Simulation summary

With DFT-r2SCAN, we obtain for an O atom (bonded to 1 In and 2 Ga; 3.69 Å from the defect) at interstitial H (charge -1; as a hydroxyl; nearest metals Ga at 2.5 Å, Ga at 2.5 Å, Zn at 2.6 Å, Zn at 3.0 Å and In at 3.3 Å) in am-InGaZnO₄ (remark: not checked against measurements; a learned potential made the glass; it may ionize in a larger cell; metals trap two of the electrons, and in HSE06 such forms are almost never as stable as charge +1; includes a lasting rearrangement of the glass; without the cell's charged background, about 0.2 eV higher per unit of positive charge; with the core hole its sign may differ) an O 1s binding energy shift without final-state effects, relative to the O average in the defect-free film of -0.35 eV and an initial-state chemical shift of the O 1s XPS binding energy from the same atom's defect-free value of -0.03 eV.